First-principles data

We ran r2SCAN meta-GGA on interstitial H atom in the vicinity of the a-La2O3/a-SiO2 interface (a-La2O3 side, 4.0 Å from interface 1, nearest neighbors 1 La and 1 O (q = +1), 3 La (q = -1)) (remark: one site in one model; a metastable level in HSE06; the H stays a proton, with its electrons on the stack's own atoms; a charge may be bound only by the small cell; the same calculation in HSE06 missed its lab check) and found that its (+1/0) charge transition level above the a-La2O3 VBM is 3.36 eV. When near-interface oxygen vacancy in a-La2O3/a-HfO2 (1.5 Å from interface 2 in a-La2O3, coordinated by 1 Hf and 2 La) is calculated with HISS (remark: one site in one model; the glass itself may hold the carrier; the same calculation in HSE06 missed its lab check), the (+1/0) charge transition level above the a-La2O3 VBM is 4.47 eV.